At the PBEsol level, the band of the scissor of SiH2 bonded to two O (one mode per cell) at the reacting site after the step O-H* + O-SiH3* → (O)2SiH2* + H2 (earlier: SiH3(NiPr2) binds at O-H and loses NiPr2 as HNiPr2) on amorphous SiO2 with 4.1 OH per nm² (1.5 nm² cell) (remark: not checked against measurements; one small patch, and a learned potential made the glass; the product may have lower forms) shows an infrared intensity (per cell, field normal to the surface) of 100 km/mol.